Simulation summary

Sn2O3 (P21/c), temperature: 300, grain: 20 | r²SCAN+rVV10 | c-axis phonon thermal conductivity κ_ph at T = 300 K (Boltzmann transport equation, r²SCAN meta-GGA) 13.70 W/mK
Ca2SnO4 (Pbam), temperature: 300, grain: 20 | r²SCAN | c-axis phonon thermal conductivity κ_ph at T = 300 K (Boltzmann transport equation, r²SCAN meta-GGA) 17.01 W/mK